Task: estimate the GGA-PBEsol result for Zn2STe (No. 115).
Answer: lowest optical phonon frequency at Γ (imaginary shown as negative) 67.39 1/cm

Q: What does MACE-MPA-0 (machine-learned potential) give for TaGe2Sb (No. 160) (remark: doubtful: it relaxed to a cell whose proportions differ from the given one's by over 8%)?
A: The lowest optical phonon frequency at Γ (imaginary shown as negative) is 71.30 1/cm.

Q: What does PET-MAD-S 1.6 (machine-learned potential) give for HgZnSeTe (P3m1)?
A: The lowest optical phonon frequency at Γ (imaginary shown as negative) is 31.51 1/cm.

Task: estimate the PET-OMat-S (machine-learned potential) result for Sn4BNS2 (No. 164).
Answer: lowest optical phonon frequency at Γ (imaginary shown as negative) -92.82 1/cm

Task: estimate the PBE+D3(BJ) result for 2H-tin(IV) sulfide (+2.4% biaxial strain in the (0001) plane, other dimensions held).
Answer: lowest optical phonon frequency at Γ (imaginary shown as negative) 189.9 1/cm

Q: What does PBE+D3(BJ) give for 3R-MoS2 (R3m) (+0.75% biaxial strain in the (0001) plane)?
A: The lowest optical phonon frequency at Γ (imaginary shown as negative) is 284.5 1/cm.

Task: estimate the GGA-PBE result for CsAu3O2 (No. 164) (-0.75% biaxial strain in the (10-10) plane).
Answer: lowest optical phonon frequency at Γ (imaginary shown as negative) 20.19 1/cm, average electronic part of the relative permittivity 4.228 and orientationally averaged refractive index in the long-wavelength limit 2.056

Task: estimate the PET-OMAD-S (machine-learned potential) result for SiGe (No. 156) (-1% uniaxial strain along [0001]).
Answer: lowest optical phonon frequency at Γ (imaginary shown as negative) 58.68 1/cm

Q: What does rev-vdW-DF2 give for SnO2 (P3221)?
A: The lowest optical phonon frequency at Γ (imaginary shown as negative) is 99.05 1/cm.

Q: What does PET-MAD-S 1.6 (machine-learned potential) give for InGaNAs (No. 156)?
A: The lowest optical phonon frequency at Γ (imaginary shown as negative) is 64.09 1/cm.

Task: estimate the GGA-PBEsol result for WC-type vanadium monocarbide.
Answer: lowest optical phonon frequency at Γ (imaginary shown as negative) 515.4 1/cm

Q: What does GGA-PBEsol give for ZrTiPd2Sn2 (No. 115) (at 4 GPa)?
A: The lowest optical phonon frequency at Γ (imaginary shown as negative) is 104.3 1/cm.

Q: What does MACE-MPA-0 (machine-learned potential) give for Cs2FeCdGe6N6 (No. 225)?
A: The lowest optical phonon frequency at Γ (imaginary shown as negative) is -131.1 1/cm.

Task: estimate the SevenNet-l3i5 (machine-learned potential) result for Sr2HfZrO6 (No. 87).
Answer: lowest optical phonon frequency at Γ (imaginary shown as negative) -89.34 1/cm

Q: What does GGA-PBE give for wurtzite CdS (P63mc) (-2.4% biaxial strain in the (0001) plane, other dimensions held)?
A: The lowest optical phonon frequency at Γ (imaginary shown as negative) is 38.89 1/cm.

Q: What does GGA-PBE give for α-germanium(IV) nitride?
A: The lowest optical phonon frequency at Γ (imaginary shown as negative) is 112.0 1/cm and the average electronic part of the relative permittivity is 5.268.

Task: estimate the GGA-PBE result for a sheet of CuTe (+1.5% biaxial strain in its plane).
Answer: lowest optical phonon frequency at Γ (imaginary shown as negative) 69.11 1/cm

Task: estimate the MACE-MPA-0 (machine-learned potential) result for lithium metathioborate (No. 122).
Answer: lowest optical phonon frequency at Γ (imaginary shown as negative) 151.7 1/cm

Q: What does GGA-PBE give for KAgGeF6 (No. 216) (on the lattice of KAgSiF6)?
A: The lowest optical phonon frequency at Γ (imaginary shown as negative) is -67.95 1/cm, the average electronic part of the relative permittivity is 2.311, the orientationally averaged refractive index in the long-wavelength limit is 1.520 and the signed birefringence (nε − nω) is 0.000.

Q: What does MACE-MPA-0 (machine-learned potential) give for Mn6RuPtN2 (No. 123)?
A: The lowest optical phonon frequency at Γ (imaginary shown as negative) is 89.53 1/cm.

Task: estimate the GGA-PBE result for Ga2ScN3 (No. 186).
Answer: lowest optical phonon frequency at Γ (imaginary shown as negative) 52.86 1/cm, average electronic part of the relative permittivity 6.443, orientationally averaged refractive index in the long-wavelength limit 2.538 and signed birefringence (nε − nω) -0.022

Task: estimate the rev-vdW-DF2 result for SiBr3 (C2/m).
Answer: lowest optical phonon frequency at Γ (imaginary shown as negative) 22.88 1/cm

Q: What does optB88-vdW give for C15 ZrZn2 (at 5 GPa)?
A: The lowest optical phonon frequency at Γ (imaginary shown as negative) is 100.1 1/cm.

Task: estimate the r2SCAN meta-GGA result for cubic tungstic oxide (+2.4% biaxial strain in the (001) plane).
Answer: lowest optical phonon frequency at Γ (imaginary shown as negative) -384.7 1/cm

Q: What does GGA-PBEsol give for LaGaO3 (Pm-3m) (at 6 GPa)?
A: The lowest optical phonon frequency at Γ (imaginary shown as negative) is 98.58 1/cm.

Task: estimate the WC result for copper indium selenide (No. 115).
Answer: lowest optical phonon frequency at Γ (imaginary shown as negative) 49.36 1/cm

Q: What does DFT-LDA give for InGaS2 (No. 187)?
A: The lowest optical phonon frequency at Γ (imaginary shown as negative) is 22.20 1/cm.

Task: estimate the rVV10 result for vanadium(III) oxide chloride (No. 59) (+1.5% biaxial strain in the (001) plane).
Answer: lowest optical phonon frequency at Γ (imaginary shown as negative) -178.2 1/cm

Q: What does MACE-MPA-0 (machine-learned potential) give for Co2OS (No. 156) (remark: doubtful: it relaxed to a cell whose proportions differ from the given one's by over 8%)?
A: The lowest optical phonon frequency at Γ (imaginary shown as negative) is 85.91 1/cm.

Task: estimate the PET-OMAD-S (machine-learned potential) result for HgAg3 (Pm-3m) (on the lattice of HgTi3).
Answer: lowest optical phonon frequency at Γ (imaginary shown as negative) 98.63 1/cm

Q: What does Tersoff (force field) give for Ge3Si (P3m1)?
A: The lowest optical phonon frequency at Γ (imaginary shown as negative) is 119.7 1/cm.

Task: estimate the r2SCAN meta-GGA result for ScInN2 (No. 166) (-3% uniaxial strain along [0001]).
Answer: lowest optical phonon frequency at Γ (imaginary shown as negative) 150.4 1/cm